Calculations on tetragonal sodium niobate (P4/mbm) with r²SCAN yield a shear elastic modulus of 112 GPa and a modulus of elasticity in tension of 269 GPa.